formula  symmetry  system  method  remark  result
Pd$_{9}$In$_{2}$Sn  P-3m1, no. 164  -  PBEsol  doubtful  density of states within about 0.4 eV of the Fermi energy 0.587 states/eV per atom
ordered ScTa$_{0.5}$Nb$_{0.5}$N$_{2}$  P-6m2, no. 187  ordered P-6m2 structure with 20% unlike-atom pairs  RPBE  -  density of states within about 0.4 eV of the Fermi energy 0.297 states/eV per atom
ordered NbWS$_{3.5}$Se$_{0.5}$  P3m1, no. 156  [1-100] axis strained by +3%, remaining dimensions unchanged  MS2  doubtful  density of states within about 0.4 eV of the Fermi energy 0.351 states/eV per atom
Ag$_{6}$TeSe$_{5}$  P3m1, no. 156  +1.5% uniaxial strain parallel to [0001]  PBEsol  -  density of states within about 0.4 eV of the Fermi energy 0.336 states/eV per atom; strain energy E$_{s}$ 1.091 meV/atom; σ (uniaxial, tension positive) 1.014 GPa
Co4B3  C2/c  -  r2SCAN  -  density of states within about 0.4 eV of the Fermi energy 0.741 states/eV per atom; near-E$_{F}$ spin polarization -52.60 %; maximum spin magnetic moment on a single atom 1.155 Bohr magnetons
Pd2Si  Pnma  -  PBE  -  density of states within about 0.4 eV of the Fermi energy 0.197 states/eV per atom
ordered TaMoS$_{3.5}$Se$_{0.5}$  P3m1, no. 156  (0001) plane strained biaxially by +1.5%, remaining dimensions unchanged  PBE+D3(BJ)  doubtful  density of states within about 0.4 eV of the Fermi energy 0.329 states/eV per atom
ZrTa$_{5}$C$_{6}$  P-3m1, no. 164  under biaxial strain of -3% in the (0001) plane  PBE  -  density of states within about 0.4 eV of the Fermi energy 0.298 states/eV per atom; strain energy E$_{s}$ 41.14 meV/atom; direction-averaged in-plane stress σ$_{ip}$ (positive for tension) -19.71 GPa
CrOsO$_{6}$  P4/mbm, no. 127  under biaxial strain of +1% in the (001) plane  LDA  -  density of states within about 0.4 eV of the Fermi energy 0.435 states/eV per atom
NbSi$_{5}$C$_{3}$Ge$_{3}$  P3m1, no. 156  under biaxial strain of +1.2% in the (0001) plane  PBE  -  density of states within about 0.4 eV of the Fermi energy 0.281 states/eV per atom; strain energy E$_{s}$ 1.412 meV/atom; direction-averaged in-plane stress σ$_{ip}$ (positive for tension) 1.573 GPa
NbW$_{2}$MoS$_{8}$  P3m1, no. 156  (0001) plane strained biaxially by +2%, remaining dimensions unchanged  PBE+D3(BJ)  doubtful  density of states within about 0.4 eV of the Fermi energy 0.190 states/eV per atom
Ti$_{2}$NbCo$_{8}$Cu  Pmm2, no. 25  under biaxial strain of -1% in the (001) plane  MS2  -  density of states within about 0.4 eV of the Fermi energy 1.231 states/eV per atom
Mo$_{9}$PtNiCu  P4mm, no. 99  (001) plane strained biaxially by +2.4%, remaining dimensions unchanged  PBE  -  density of states within about 0.4 eV of the Fermi energy 0.813 states/eV per atom
CuSn$_{5}$O$_{6}$  P4mm, no. 99  under biaxial strain of +1.2% in the (001) plane  LDA  -  density of states within about 0.4 eV of the Fermi energy 0.155 states/eV per atom; strain energy E$_{s}$ 2.935 meV/atom; direction-averaged in-plane stress σ$_{ip}$ (positive for tension) 2.331 GPa
WMo2ReS8  P-6m2  +1% uniaxial strain along [11-20]  PW91  -  density of states within about 0.4 eV of the Fermi energy 0.257 states/eV per atom
Ti$_{3}$NbAl$_{2}$C$_{2}$  P-6m2, no. 187  -  PBE  -  density of states within about 0.4 eV of the Fermi energy 0.363 states/eV per atom
ordered W$_{0.25}$Mo$_{0.75}$N  P-6m2, no. 187  -  PBEsol  -  density of states within about 0.4 eV of the Fermi energy 0.388 states/eV per atom
W3MoS2Te6  Pm  -2.4% uniaxial strain along [100]  rev-vdW-DF2  -  density of states within about 0.4 eV of the Fermi energy 0.278 states/eV per atom; strain energy E$_{s}$ 5.862 meV/atom; σ (uniaxial, tension positive) -3.397 GPa
InLiTe  Pnma, no. 62  in the unit cell of NaLiTe  PBEsol  -  density of states within about 0.4 eV of the Fermi energy 0.134 states/eV per atom
Ni3P  I-4  -  PBE  -  density of states within about 0.4 eV of the Fermi energy 0.650 states/eV per atom
TaVSe$_{5}$  Cmmm, no. 65  -  LDA  -  density of states within about 0.4 eV of the Fermi energy 0.706 states/eV per atom
ordered W$_{0.75}$Mo$_{0.25}$Si$_{2}$  Cmmm, no. 65  -  PBE  doubtful: the average over energy may be far from the value at the Fermi level itself, and can even change the other way  density of states within about 0.4 eV of the Fermi energy 0.130 states/eV per atom
Ta10Ge3Si3  Fmm2  -1% uniaxial strain along [100]  PBE  -  density of states within about 0.4 eV of the Fermi energy 0.379 states/eV per atom; strain energy E$_{s}$ 1.585 meV/atom; σ (uniaxial, tension positive) -2.937 GPa
Fe$_{4}$NiMgO$_{8}$  R3m, No. 160  external pressure of 3 GPa  PBE  -  density of states within about 0.4 eV of the Fermi energy 0.470 states/eV per atom; near-E$_{F}$ spin polarization -10.70 %; maximum spin magnetic moment on a single atom 3.824 Bohr magnetons